DFT results

RPA@r2SCAN predicts that Ge1 Li2 S1 Se2 (Imm2, No. 44) has a formation energy of -0.9 eV per atom.
hybrid DFT (HSE06) predicts that Na1 Pd2 (Fd$\bar{3}$m, No. 227) has a Poisson's ratio (Hill average) of 0.288, a longitudinal speed of sound in a polycrystal of 4.351 km/s, a transverse speed of sound in a polycrystal of 2.375 km/s and an elastic Debye temperature of 301.1 K.
hybrid DFT (HSE06) gives quaternary Heusler MnCoNiAl a bulk modulus of 135 GPa.
DFT-PBEsol gives Sc1 Ta3 (P6$_{3}$/mmc, No. 194) a density of states within about 0.2 eV of the Fermi level of 1.192 states/eV per atom.